Q: What does HSE06@PBE give for ZnCdIn4Se8 (C2)?
A: The calculated band gap Eg is 1.75 eV.